TaNbAuC (R-3m) by r2SCAN meta-GGA -> volume 15.0 Å³/atom
Ti14Ge3N12 (P-6m2) by r2SCAN meta-GGA -> volume 10.7 Å³/atom